Simulation summary

Formula  Case  Theory  Remark  log10 k (s⁻¹) for barrier crossing from the adsorbed state, 100 °C  log10 k (s⁻¹) for barrier crossing from the adsorbed state, 200 °C  log10 k (s⁻¹) for barrier crossing from the adsorbed state, 300 °C  log10 k (s⁻¹) for barrier crossing from the adsorbed state, 400 °C
H-passivated Ge(100)-(2×1), each dimer atom bonded to one H  reaction Ge-H* + ZnEt2 → Ge-Et* + ZnHEt (ligand's swap with surface hydrogen), surface supercell of 1.28 nm²  transition-state theory on r2SCAN+rVV10  not checked against measurements  -5.7  -2.0  0.5  2.2